Simulation summary

With LAK on r2SCAN geometries, we obtain for an O atom (bonded to 1 Ga and 2 Zn; 3.16 Å from the defect) at an O vacancy (charge +2; the missing O was bonded to 1 In, 1 Ga and 1 Zn; nearest metals In at 1.7 Å, Zn at 2.1 Å, Zn at 3.0 Å, Ga at 3.1 Å and Ga at 3.4 Å) in amorphous InGaZnO4 (remark: such values missed their lab check; a learned potential made the glass; includes a lasting rearrangement of the glass) a C_Q(¹⁷O) of 4.46 MHz.

Calculations on an O atom (bonded to 3 In and 1 Zn; 3.53 Å from the defect) at interstitial H (charge -1; as a hydroxyl; nearest metals In at 2.6 Å, In at 2.6 Å, Ga at 2.7 Å, Zn at 2.8 Å and In at 3.1 Å) in amorphous In-Ga-Zn oxide (In:Ga:Zn = 3:1:2) with r²SCAN (remark: such values missed their lab check; a learned potential made the glass; it may ionize in a larger cell; metals trap two of the electrons, and in HSE06 such forms are almost never as stable as charge +1) yield a C_Q(¹⁷O) of 3.16 MHz and an EFG asymmetry parameter η of 0.46.

With LAK on r2SCAN geometries, we obtain for an O atom (bonded to 2 In and 2 Zn at 1.97 to 2.28 Å) (the lower in coupling of 2 such) in amorphous In-Zn oxide (In:Zn = 1:1) (defect-free, quenched sample 1) (remark: such values missed their lab check; a learned potential made the glass) a C_Q(¹⁷O) of -1.46 MHz.